Simulation summary

4H-SiC, complex of phosphorus at the carbon position and magnesium at the silicon position, 4H polytype, charge 0, spin 1/2, on the quasi-cubic site of C and the quasi-cubic site of Si, about Cs symmetry, nucleus: Si with 4 C at 1.85 to 1.89 Å, 1.85 Å from the atom with the most spin, mean of 2 alike by HSE06 (remark: the isotropic part lacks core polarization) -> Si-29 contact hyperfine constant 29.6 MHz, b(²⁹Si) (A∥ = a + 2b) -0.36 MHz